{"compound": "reaction Mo((CH3)3CN)2(N(CH3)2)2* → Mo((CH3)3CN)2(CH3NCH2)(N(CH3)2)* + H* on Mo(110) precovered with 9.1 NH per nm²", "system": "supercell area of 1.75 nm²", "method": "harmonic transition-state theory on rev-vdW-DF2", "remark": "this method missed its lab check on clean surfaces' barriers; the layer rearranges into a higher form than its reference, and a lower one may exist; may be too fast, as any rise to the separated fragments isn't counted", "log10 of the reaction probability per collision from the gas (300 °C, if the layer doesn't block it)": -11.0}
{"compound": "reaction Rh(acac)(CO)2* → Rh(acac)(CO)* + CO* on Rh(111) precovered with 23.5 B per nm²", "system": "1.57 nm² cell, acac: acetylacetonate", "method": "harmonic transition-state theory on RPBE//rev-vdW-DF2", "remark": "the layer has a lower arrangement that the search missed; the surface itself rearranges; the search may have missed a lower arrangement of the layer; only an estimate, as no saddle converged; may be too fast, as any rise to the separated fragments isn't counted", "log10 of the reaction probability per collision from the gas (300 °C)": -4.1}
{"compound": "reaction Ru(tmm)(CO)3* → Ru(CO)3* + tmm* on Ru(0001) precovered with 3.8 NH per nm²", "system": "1.59 nm² cell, tmm: trimethylenemethane", "method": "harmonic transition-state theory on optB88-vdW//rev-vdW-DF2", "remark": "the same calculation in rev-vdW-DF2 missed its lab check on clean surfaces' barriers; the barrier may be too high, as the path starts above the reactants' lowest state; DFT didn't follow the whole path; may be too fast, as any rise to the separated fragments isn't counted", "log10 of the reaction probability per collision from the gas (300 °C, if the layer doesn't block it)": 0.0}
{"compound": "O₂ dissociation (O₂* → 2 O*) on Ir(111) with 2.9 preadsorbed PF₃ per nm²", "system": "supercell area of 1.03 nm²", "method": "harmonic transition-state theory on RPBE//rev-vdW-DF2", "remark": "any barrier to entering the layer is left out", "log10 of the reaction probability per collision from the gas (300 °C, if the layer doesn't block it)": 0.0}